DFT results

amorphous HfO2 surface bearing 6.7 OH groups per nm², reaction [C4H9S]* + HfCp(OMe)3 → OMe* + [C4H9S]Hf(C5H5)(OMe)2 (HfCp(OMe)3 = (cyclopentadienyl)trimethoxohafnium) at a full inhibitor layer of butanethiol (bound by BuSH + OH* → C4H9S* + H2O; 3.3 per nm²), in-plane cell area 1.19 nm², pressure of the gas 10 Pa; transition-state theory on r²SCAN+rVV10 (remark: not checked against measurements; from a constrained structure, not a true saddle; in the adsorbed product the ligand only bridges to the surface; one patch of a glass that a learned potential made; with estimated vibrations); base-10 logarithm of the reverse rate coefficient in s⁻¹ at 250 °C: 11.8
bare Ru(0001), bis(cyclopentadienyl)cobalt adsorbed on a full inhibitor layer of aniline (bound by aniline → C6H6N* + ½ H2; 1.9 per nm²), 1.57 nm² cell; r²SCAN+rVV10; nearest-neighbour distance from the molecule's H to surface Ru: 2.77 Å; height of the precursor's Co relative to the undisturbed layer's topmost non-H atom: 2.7 Å; q_Bader of the adsorbed molecule: 0.24 e
amorphous SiO2 surface bearing 4.1 OH groups per nm², reaction [C6H5O]* + MoO2Cl2 → Cl* + [C6H5O]MoO2Cl at a full inhibitor layer of phenol (bound by phenol + OH* → C6H5O* + H2O; 4.1 per nm²), less one molecule per cell,, in-plane cell area 1.45 nm², pressure of the gas 10 Pa; transition-state theory on rev-vdW-DF2//r²SCAN+rVV10 (remark: not checked against measurements; one patch of a glass that a learned potential made; the slab has a lower form; with estimated vibrations); lg(r_net / s⁻¹) per site, competing pathways excluded, T = 250 °C: -14.8; lg(r_net / s⁻¹) per site, competing pathways excluded, T = 400 °C: -11.7; lg(r_net / s⁻¹) per site, competing pathways excluded, T = 550 °C: -9.7
W (110), bare, (diisopropylamino)silane adsorbed on a full inhibitor layer of butanethiol (bound by BuSH → C4H9S* + ½ H2; 6.1 per nm²), 1.48 nm² periodic slab model; r²SCAN+rVV10; closest approach of the molecule's Si to any inhibitor H atom: 2.95 Å; height of the precursor's Si relative to the undisturbed layer's topmost non-H atom: 3.2 Å; q_Bader of the adsorbed molecule: 0.01 e
bare TiN(100), tricarbonyl(cycloheptatriene)molybdenum adsorbed on a full inhibitor layer of aniline (bound by aniline → C6H6N* + ½ H2; 4.5 per nm²), 1.78 nm² cell, gas at 10 Pa; transition-state theory on rev-vdW-DF2//r²SCAN+rVV10 (remark: not checked against measurements; with estimated vibrations); log10 of the equilibrium site occupancy (fraction of sites) by the intact molecule at 250 °C, neglecting reactions: -10.6
bare Cu(100), reaction [C6H6N]* + Ru(EtCp)2 → EtCp* + [C6H6N]Ru(EtCp) (Ru(EtCp)2 = bis(ethylcyclopentadienyl)ruthenium) at a full inhibitor layer of aniline (bound by aniline → C6H6N* + ½ H2; 3.9 per nm²), 1.01 nm² cell; rev-vdW-DF2//r²SCAN+rVV10 (remark: not checked against measurements; a surface atom is drawn up, over an unknown barrier); reaction energy to the fully separated products, referenced to the separated reactants: 3.09 eV